Calculated properties

r2SCAN gives monoclinic Ag2 Ba8 Pd1 Pt1 (space group P2/m) a N(E_F) including spin-orbit coupling of 0.63 per eV per atom.